Within RPBE//rev-vdW-DF2, the reaction Mo((CH3)3CN)(NH)* → Mo((CH3)3CNH)N* on Mo/N-terminated β-Mo2N(001) (remark: the program warned about an electronic state) is found to have an activation barrier relative to the adsorbed reactant of 2.94 eV.
Within r2SCAN+rVV10//rev-vdW-DF2, the elementary step O2_ads → 2 O_ads at the Si-terminated Mo5Si3(110) surface (remark: the same calculation in rev-vdW-DF2 missed its lab check; it probably has a faster way to split) is found to have an activation barrier relative to the adsorbed reactant of 0.10 eV and a transition-state level on the energy profile, with the gas-phase reactant as zero of -2.66 eV.
the loss of one H atom from adsorbed CH3CH2CH2 to the Ir(111) surface, leaving CH3CHCH2* and H* was studied in r2SCAN+rVV10//rev-vdW-DF2 (remark: the same calculation in rev-vdW-DF2 missed its lab check), where its activation barrier relative to the adsorbed reactant equals 0.33 eV.
Within RPBE//rev-vdW-DF2, the reaction Ti(N(CH3)2)Cl* → Ti(N(CH3)2)* + Cl* on Si-terminated C54-TiSi2(111) is found to have an activation barrier relative to the adsorbed reactant of 0.60 eV.
Within r2SCAN+rVV10//rev-vdW-DF2, ligand dissociation (Al(N(CH3)2)3F* → Al(N(CH3)2)2F* + N(CH3)2*) on the Al termination of RuAl(100) (remark: the same calculation in rev-vdW-DF2 missed its lab check) is found to have an activation barrier relative to the adsorbed reactant of 0.60 eV.
Within rev-vdW-DF2, the loss of one F atom from adsorbed RuF5 to the Ru(0001) surface, leaving RuF4* and F* (remark: this method missed its lab check) is found to have an activation barrier relative to the adsorbed reactant of 0.29 eV and a transition-state level on the energy profile, with the gas-phase reactant as zero of -4.14 eV.
the reaction cyclo[CCCHCHCHCH]* → CHCHCHCCCH* on Si-terminated hexagonal MoSi2(10-11) was studied in RPBE//rev-vdW-DF2, where its activation barrier relative to the adsorbed reactant equals 1.73 eV.
the reaction SiI3CH2CHCH2(a) → SiI2CH2CHCH2(a) + I(a) on PtSi(011), Si termination, b < a < c axis convention was studied in r2SCAN+rVV10//rev-vdW-DF2 (remark: the same calculation in rev-vdW-DF2 missed its lab check; the barrier may be too low, as DFT didn't follow the whole path), where its activation barrier relative to the adsorbed reactant equals 0.30 eV and its transition-state level on the energy profile, with the gas-phase reactant as zero equals -2.09 eV.
Within r2SCAN+rVV10//rev-vdW-DF2, the H-elimination step cyclo[C(CH2CH3)CH2CH2CH2CH]* → cyclo[C(CH2CH3)CH2CH2CHCH]* + H* on an Rh(211) slab (remark: the same calculation in rev-vdW-DF2 missed its lab check; the slab's lower magnetic state isn't used) is found to have an activation barrier relative to the adsorbed reactant of 0.30 eV and a transition-state level on the energy profile, with the gas-phase reactant as zero of -2.09 eV.
Within optB88-vdW//rev-vdW-DF2, the reaction Ti(CH3CH(CH3)O)4* → Ti(CH3CH(CH3)O)3* + CH3CH(CH3)O* on N/Ti-terminated TiN(100) (remark: the same calculation in rev-vdW-DF2 missed its lab check) is found to have an activation barrier relative to the adsorbed reactant of 1.60 eV and a transition-state level on the energy profile, with the gas-phase reactant as zero of -2.78 eV.
Within optB88-vdW//rev-vdW-DF2, the reaction Ni(iPr-amd)* → Ni(CH3CH(CH3)NC(CH2)NCH(CH3)CH3)* + H* on Si-terminated NiSi2(111) (iPr-amd: N,N'-diisopropylacetamidinate) (remark: the same calculation in rev-vdW-DF2 missed its lab check; the barrier may be too low, as DFT didn't follow the whole path) is found to have an activation barrier relative to the adsorbed reactant of 1.48 eV.
Within r2SCAN+rVV10//rev-vdW-DF2, the loss of one H atom from adsorbed CHC(C)O to the Mo(111) surface, leaving CC(C)O* and H* (remark: the same calculation in rev-vdW-DF2 missed its lab check) is found to have an activation barrier relative to the adsorbed reactant of 1.25 eV.
the reaction Al(EtCp)Cl* → AlCl* + (EtCp)* on Al/Ir-terminated IrAl(110) was studied in r2SCAN+rVV10//rev-vdW-DF2 (remark: the same calculation in rev-vdW-DF2 missed its lab check), where its activation barrier relative to the adsorbed reactant equals 0.37 eV.
the elementary step CH3CH(CH)CH3* → CH3CH(C)CH3* + H* on the Al-terminated (110) surface of γ-TiAl was studied in r2SCAN+rVV10//rev-vdW-DF2 (remark: the same calculation in rev-vdW-DF2 missed its lab check; the slab's lower magnetic state isn't used), where its activation barrier relative to the adsorbed reactant equals 0.41 eV.
SiBrCl2(ads) → SiBrCl(ads) + Cl(ads) on TiSi(210) (Si termination, b < c < a setting) was studied in r2SCAN+rVV10//rev-vdW-DF2 (remark: the same calculation in rev-vdW-DF2 missed its lab check), where its activation barrier relative to the adsorbed reactant equals 0.18 eV.
Within rev-vdW-DF2, SiClF(ads) → SiCl(ads) + F(ads) on NiSi(010) (Ni/Si termination, b < a < c) (remark: this method missed its lab check) is found to have an activation barrier relative to the adsorbed reactant of 0.38 eV.